First-principles data

HSE06 run on In-substitutional Ge in freestanding ML InSe (remark: such sites, shapes and spins missed their lab check) finished: net spin moment (charge -1) = 0.0 μB, distance from the Ge atom to its nearest neighbour, Se (charge -1) = 2.55 Å, Bader charge of the Ge atom (charge -1) = 0.55 e
optB88-vdW//rev-vdW-DF2 run on the reaction CH3F* → CH3* + F* on Si-terminated NbSi2(10-12) (remark: not checked against measurements) finished: reaction energy (each species adsorbed separately) = -2.22 eV
scalar-relativistic r²SCAN run on single gas-phase pair of neutral Ti and Ag atoms, lowest-energy state found, with respect to the isolated atoms (remark: not checked against measurements) finished: interaction energy (0.25 Å apart) = 10600.1 eV, interaction energy (0.3 Å apart) = 6946.5 eV, interaction energy (0.35 Å apart) = 4665.0 eV, interaction energy (0.4 Å apart) = 3264.0 eV, interaction energy (0.45 Å apart) = 2353.4 eV, interaction energy (0.5 Å apart) = 1742.0 eV
CCSD(T)//ωB97X-D3(BJ) run on gaseous ZnMe(NMe2), name: (dimethylamido)(methyl)zinc (remark: not checked against measurements; the ion is at best metastable) finished: adiabatic electron affinity = -0.33 eV, anion vertical detachment energy = 0.61 eV
B2GP-PLYP-D3(BJ)//ωB97X-D3(BJ) run on gas-phase dissociative electron attachment e⁻ + SbPhCl2 → SbCl2 + Ph⁻ (remark: not checked against measurements) finished: thermochemical threshold energy at 0 K = 1.94 eV
a collision-limit estimate on CCSD(T)//PBE0-D3(BJ) run on gas-phase reaction IrCl(PF3)2 → IrCl(PF3) + PF3 (remark: not checked against measurements; spin-orbit coupling is treated only roughly) finished: log10 of an upper bound on the high-pressure rate constant in s⁻¹ (200 °C) = -10.8, log10 of an upper bound on the high-pressure rate constant in s⁻¹ (300 °C) = -5.4, log10 of an upper bound on the high-pressure rate constant in s⁻¹ (400 °C) = -1.6
r²SCAN on r²SCAN+rVV10 geometries run on non-crystalline ZrSiO4, reaction Si-O + H2O → Si-OH + H-O of one molecule with one Si-O bond, one scissile bond (1.64 Å, chosen for a low TS), attacked Si center bound to 4 O, leaving-group O to 1 Si and 2 Zr at 100° and 137° to the scissile bond (remark: not checked against measurements; a learned potential made the glass; other bonds change too; the search is unsure in glasses with a metal) finished: energy of the molecule beside the bond before it reacts (relative to the free gas and the empty glass) = -0.95 eV
r²SCAN + a Boltzmann size-effect model run on RuSb (Pnma), (001) top surface, current along [010], single crystal with fully diffuse surfaces (remark: not checked against measurements; its bulk resistivity comes from a calculation that missed its lab check) finished: thin-film resistivity at 295 K (5 nm thick) = 42.1 μΩ cm, thin-film resistivity at 295 K (10 nm thick) = 38.6 μΩ cm, thin-film resistivity at 295 K (20 nm thick) = 37.1 μΩ cm
HSE06-D3(BJ)//r²SCAN+rVV10 run on GaF3(01-12) at its fivefold site, ligand transfer F* + SiHCl(CH3)2 → Cl* + SiHF(CH3)2, which hands Cl to a top Ga atom (originally bonded to 5 F), 2.01 nm² cell (remark: r2SCAN+rVV10 missed its lab check on barriers) finished: activation barrier (from the adsorbed state) = 0.50 eV, transition-state energy (relative to the separated reactants) = -0.55 eV, reverse barrier (from the adsorbed products) = 0.70 eV
B2GP-PLYP-D3(BJ)//ωB97X-D3(BJ) run on the gas-phase dissociative ionization e⁻ + ScHCl2 → ScHCl⁺ + Cl + 2 e⁻ (remark: not checked against measurements) finished: thermochemical threshold energy at 0 K = 12.20 eV
binary-encounter-Bethe (BEB) theory on Hartree-Fock orbitals with an ωB97M-V threshold run on gaseous SiF(NH2)3, name: triaminofluorosilane (remark: not checked against measurements) finished: total electron-impact ionization cross section at 10 eV = 0.0491 Å², total electron-impact ionization cross section at 12 eV = 0.353 Å², total electron-impact ionization cross section at 15 eV = 1.18 Å², total electron-impact ionization cross section at 20 eV = 3.02 Å², total electron-impact ionization cross section at 30 eV = 6.41 Å², total electron-impact ionization cross section at 50 eV = 9.64 Å²
PBEsol ΔSCF on r²SCAN geometries run on amorphous ZrO2 layer between (001)-oriented TiN electrodes with an additional 5.2 oxygen atoms per square nanometre, O atom (bonded to 1 Ti at 1.87 Å and 2 Zr at 2.14 to 2.25 Å; 2.0 Å into the amorphous ZrO2 from the electrode's outer plane) in a stack (remark: atoms' shifts narrowly missed their lab check; one small model of the interface; the shift's zero is unsure by a few tenths of an eV) finished: core-level O 1s binding-energy shift (relative to the mean line 3 to 5.5 Å from the metal in the amorphous ZrO2) = 0.06 eV, initial-state part of the O 1s shift (relative to the mean line 3 to 5.5 Å from the metal in the amorphous ZrO2) = 0.42 eV, final-state (screening) part of the O 1s shift (relative to the mean line 3 to 5.5 Å from the metal in the amorphous ZrO2) = -0.36 eV